DFT results

compound; symmetry; case; method; remark; result
gallium aluminum arsenide (Ga7AlAs8); F-43m, cubic; hafnium replacing aluminum (Hf_Al), ordered alloy; r2SCAN; -; "unpaired electrons (charge +1) 0.0; unpaired electrons (charge 0) 1; local moment on the Hf atom (charge 0, in its PAW sphere) 0.45 μB"
MgAl2O4 spinel; -; silicon in an interstitial position (Si_i); r2SCAN; "the spin is unsure; a lower state may be missing; the guest may have taken a host atom's site"; unpaired electrons (charge +4) 0.0
Zn4SeS3; P-43m, cubic; indium replacing zinc (In_Zn), ordered alloy; r2SCAN; -; "unpaired electrons (charge +1) 0.0; unpaired electrons (charge 0) 1; unpaired electrons (charge -1) 0.0"
Ga3AlP4; P-43m; Co on Al's site, an ordered alloy; r2SCAN; -; "unpaired electrons (charge +1) 1; unpaired electrons (charge 0) 2; unpaired electrons (charge -1) 3; unpaired electrons (charge -2) 2; local moment on the Co atom (charge +1, in its PAW sphere) 0.92 μB; local moment on the Co atom (charge 0, in its PAW sphere) 1.62 μB"
indium nitride (InN); -; calcium replacing indium (Ca_In); r2SCAN; -; "unpaired electrons (charge 0) 1; unpaired electrons (charge -1) 0.0"
zinc blende AlP; F-43m, cubic; barium replacing aluminum (Ba_Al); r2SCAN; -; "unpaired electrons (charge +3) 0.0; unpaired electrons (charge +1) 0.0; unpaired electrons (charge 0) 1; unpaired electrons (charge -1) 0.0; local moment on the Ba atom (charge 0, in its PAW sphere) 0.04 μB"
luzonite Ga3AlAs4; P-43m; Cu on Al's site, an ordered alloy; r2SCAN; the spin is unsure; "unpaired electrons (charge -1) 1; unpaired electrons (charge -2) 0.0"
hafnon (HfSiO4); -; carbon replacing oxygen (C_O); r2SCAN; the spin is unsure; "unpaired electrons (charge +2) 0.0; unpaired electrons (charge +1) 1"